interstitial O near the Ge(001)/HfO₂ interface, 1.1 Å into the Ge from interface 1, the upper (001) face of Ge against HfO2, bonded to 2 Ge at charge +2, bonded to 1 Ge + 1 Hf at charge -2 by HSE06 (remark: one site in one model; a metastable level; includes a wider rearrangement of the stack; not converged with the cell's size; this method missed its lab check) → transition level above valence band of Ge (+1/0) 0.01 eV, transition level below conduction band of Ge (+1/0) 0.66 eV, transition level above valence band of amorphous HfO2 (+1/0) 1.88 eV, transition level below conduction band of amorphous HfO2 (+1/0) 3.67 eV
regular Ge-Ge bond with added NH near the interface of nitrided GeO2 on Ge(001), distance from interface 2 into the Ge: 1.1 Å by HSE06 (remark: one site in one model; one charge is only metastable; a lower structure may be missing; the defect moves or rebonds away from this site; its rebonding leaves an atom further out short of a bond; this method missed its lab check) → transition level above valence band of Ge (+2/0) -0.43 eV
interstitial H near the Ge(001)/Al₂O₃ interface, 0.9 Å into the amorphous Al2O3 from interface 1, the upper (001) face of Ge against Al2O3, bonded to 1 O at charge +1, bonded to 1 O at charge -1 by r²SCAN (remark: one site in one model; includes a wider rearrangement of the stack; the H stays a proton, with its electrons on the stack's own atoms; the same calculation in HSE06 missed its lab check) → transition level above valence band of Ge (+1/-1) 0.18 eV